{"formula": "Ge4H", "case": "two-dimensional structure, Br substituted for the outermost H atoms", "xc": "optB88-vdW", "work function [eV]": 5.62}
{"formula": "InGaAlAs3", "sg": "P63mc", "xc": "r2SCAN", "calculated lowest direct bandgap [eV]": 0.588}
{"formula": "C15 YRh2", "case": "neutral Rh-on-Y antisite (Rh_{Y}), Rh-rich environment, 24 atoms per supercell", "xc": "PET-OMat-S (machine-learned potential)", "formation energy E_f [eV]": 0.47}
{"formula": "ZrWGe2Si2", "sg": "Amm2", "case": "(010) slab, 9.5 Å thick layer", "xc": "PW91", "work function [eV]": 3.94}
{"formula": "ReRu", "sg": "R-3m", "xc": "PBEsol", "average volume per atom [Å3/atom]": 14.0}
{"formula": "LaIrSi3", "sg": "I4mm", "xc": "rSCAN", "density of states N(E) averaged over approximately E_F ± 0.4 eV [states/eV per atom]": 0.286}
{"formula": "Zr2Pt2Si3Ge", "sg": "Pmm2", "xc": "MACE-MPA-0 (machine-learned potential)", "remark": "doubtful: the cell and its end members may not have kept one structure", "mixing energy relative to ZrPtSi2 and ZrPtGe2 in the Pmma structure [meV/atom]": 11.57}
{"formula": "Ta", "sg": "Im-3m", "case": "Mn substituting for Ta, 6.25% Mn", "xc": "PBE", "density of states N(E) averaged over approximately E_F ± 0.4 eV [states/eV per atom]": 1.212}
{"formula": "YbTlSSe", "sg": "R3m", "case": "neutral Tl vacancy, 28-atom cell, from the pure elements", "xc": "PBEsol", "remark": "doubtful", "formation energy E_f [eV]": 1.41}
{"formula": "Na3Ag2Cl5", "sg": "R-3m", "case": "(11-20) slab, 4.0 Å thick layer", "xc": "PBE", "surface energy per unit area [J/m^2]": 0.15}
{"formula": "HfWO4", "sg": "P4/mmm", "case": "(101) surface, 5.7 Å film", "xc": "PBE", "work function [eV]": 3.75}
{"formula": "Cr", "sg": "Im-3m", "case": "(111) surface, 8.9 Å film", "experimental value": "Cr (bcc, Im-3m): mean surface energy = 2.32 J/m² (best value, extrapolated to 0 K)", "xc": "PBEsol", "surface energy per unit area [J/m^2]": 3.83}
{"formula": "Zr3N4", "sg": "I-43d", "experimental value": "Zr3N4 (phase not stated): band gap = 2.2 eV (approximate value)", "xc": "r2SCAN", "calculated energy band gap [eV]": 1.89}
{"formula": "LiI", "sg": "Fm-3m", "case": "(001) slab, 5.9 Å thick layer", "experimental value": "bulk LiI (NaCl structure, Fm-3m): band gap = 6.1 eV", "xc": "LDA", "calculated energy band gap [eV]": 4.10}
{"formula": "Zn2InGaAl2O8", "sg": "C2/m", "xc": "PBE", "remark": "doubtful: it includes the strain energy of another functional's geometry", "formation energy [eV/atom]": -2.05}
{"formula": "Ti3Nb2N5", "sg": "I4/mmm", "case": "(110) surface, 6.4 Å film", "xc": "PBE", "density of states N(E) averaged over approximately E_F ± 0.2 eV [states/eV per atom]": 0.472}
{"formula": "TaSnS4", "sg": "P2/m", "xc": "LDA", "remark": "doubtful: it includes the strain energy of another functional's geometry", "formation energy [eV/atom]": -0.80}
{"formula": "ZrO2", "sg": "P42/nmc", "case": "(100) surface, 7.2 Å film", "experimental value": "ZrO2 (phase not stated): electron affinity = 2.07 eV", "xc": "r²SCAN+rVV10", "electron affinity (EA) [eV]": 2.22}
{"formula": "Na4SeS5", "sg": "Cm", "xc": "PET-OMat-S+D3(BJ) (machine-learned potential)", "formation energy [eV/atom]": -0.80}
{"formula": "FeAs4", "sg": "C2/c", "case": "(001) slab, 8.9 Å thick layer", "xc": "PBEsol", "remark": "doubtful", "avg. NN distance r_NN [Å]": 2.293, "film thickness t from the outermost nuclear positions [Å]": 6.861, "minimum nearest-neighbour distance [Å]": 2.209}
{"formula": "LiGe2N3", "sg": "Cmc21", "case": "(110) slab, 14.3 Å thick layer", "xc": "LDA", "E_vac − E_VBM [eV]": 5.88}
{"formula": "Li9Bi2Sb", "sg": "Immm", "xc": "r2SCAN", "formation energy [eV/atom]": -0.66}
{"formula": "Ni2Cu5", "sg": "R-3m", "xc": "PET-OMat-S (machine-learned potential)", "elastic modulus C44 [GPa]": 51.35}
{"formula": "MgCdS2O8", "sg": "Amm2", "xc": "MACE-MPA-0 (machine-learned potential)", "G_VRH [GPa]": 29.38, "Hill-averaged Young's modulus [GPa]": 75.95, "highest Γ-point phonon frequency of the simulation cell [cm-1]": 1132, "isotropic Poisson ratio (VRH)": 0.292, "aggregate compressional wave velocity V_P [km/s]": 5.241, "S-wave velocity of the polycrystalline material [km/s]": 2.839}